Simulation summary

crystal  case  theory  remark  binding energy (positive if bound) relative to a free S atom (Fermi level at the VBM of amorphous InGaZnO4) [eV]  binding energy (positive if bound) relative to a free S atom (Fermi level at mid-gap of amorphous InGaZnO4) [eV]  binding energy (positive if bound) relative to a free S atom (Fermi level at the CBM of amorphous InGaZnO4) [eV]
oxygen-vacancy–sulfur complex near the amorphous SiO2/amorphous InGaZnO4 interface (model no. 2)  0.5 Å into the amorphous InGaZnO4 from interface 2  HSE  one site in one model; the defect moves or rebonds away from this site; a lower structure may be missing; not checked against measurements  -1.31  0.66  3.28